free-standing HfO2 slab (parent phase: polar orthorhombic Pca21, orientation: (001), cation layers: 6), polar axis c, 1×2 cell, with 2 × (OH⁻ added on the positive face and H⁺ added on the negative face), doped with 2 Al for Hf and 1 O vacancy per 52 Å² cell, dopants in the outermost cation layer at the polarization's positive face by r2SCAN+rVV10 (remark: not checked against measurements; includes a lasting rearrangement of the host) -> mean effective coordination number of Al 4.75, mean bond length of Al 1.844 Å, mean Bader charge of Al 2.50 e, shortest distance from Al to Al 5.21 Å, shortest distance from Al to O vacancy 2.50 Å, mean change in the bond vectors far from the dopants 0.01 Å
orthorhombic BaIrIn2 (Cmcm, orthorhombic), r2SCAN structure, axes a < c < b by LAK + Boltzmann transport with a constant mean free path (remark: not checked against measurements) -> transverse orbital magnetoresistance Δρ/ρ (averaged over three axes, with field times mean free path at 100 T nm) 2.8 %, transverse orbital magnetoresistance Δρ/ρ (averaged over three axes, with field times mean free path at 1000 T nm) 61 %, longitudinal orbital magnetoresistance Δρ/ρ (averaged over three axes, with field times mean free path at 100 T nm) 1.1 %, longitudinal orbital magnetoresistance Δρ/ρ (averaged over three axes, with field times mean free path at 1000 T nm) 18 %
orthorhombic YIrSi (Pnma, orthorhombic), r2SCAN structure, axes b < a < c by r2SCAN with spin–orbit coupling -> mean Fermi velocity 3.77 ×10⁵ m/s
adsorbed NH3 on the Co/Si-terminated (100) surface of CoSi, 1.17 nm² cell by optB88-vdW//rev-vdW-DF2 (remark: not checked against measurements) -> mean adsorption energy per adsorbate (negative if bound) (0.9 per nm²) -1.21 eV, mean adsorption energy per adsorbate (negative if bound) (3.4 per nm²) -1.03 eV, mean adsorption energy per adsorbate (negative if bound) (5.1 per nm²) -0.91 eV
free-standing ZrO2 slab (parent phase: polar orthorhombic Pca21, orientation: (010), cation layers: 6), polar axis c, in-plane lattice relaxed, with areas as cut, bare by r2SCAN+rVV10 (remark: not checked against measurements; the k-mesh can miss a band edge) -> electron affinity (from the bulk band edge, mean of both faces) 3.38 eV
fluorinated (-111) facet of m-HfO2 (θ_F = 18.3 nm⁻²), surface Hf atom (bonded to 5 F and 3 O; 2.0 Å below the adsorbate-free surface's top heavy atom) beside intact adsorbed acetylacetone (enol), coverage 0.76 per nm² by HSE06 ΔSCF on r2SCAN+rVV10 geometries (remark: its lab check passed, but had no case like this; the surface is metastable, as it has a lower form; its calibration, in a metal, may not carry over; a bond of the surface opens; less sure for a transition metal in a compound) -> core-level Hf 4f7/2 binding energy (from the vacuum level of the adsorbate-free surface, calibrated to one measured line) 24.85 eV
the reaction MoO2Cl2* + H* → MoO2Cl* + HCl* on Mo/N-terminated β-Mo2N(001) by harmonic transition-state theory on RPBE//rev-vdW-DF2 (remark: probably too high; only an estimate, as no saddle converged) -> log10 of the forward rate constant in s⁻¹ (200 °C, per site at unit coverages) -9.5, log10 of the forward rate constant in s⁻¹ (300 °C, per site at unit coverages) -5.2, log10 of the forward rate constant in s⁻¹ (400 °C, per site at unit coverages) -2.1, log10 of the backward rate constant in s⁻¹ (300 °C, per site at unit coverages) 11.7
pristine Au(111), ordered monolayer of the thiol C7H8S (R-SH → RS* + ½ H2, R = benzyl), 3.92 molecules per nm², 2 per cell by rev-vdW-DF2 (remark: this kind of calculation missed its lab check; without the metal adatoms that real thiolates bind; such tilts were far too large; without the herringbone reconstruction) -> mean tilt of the tails from the surface normal 35 degrees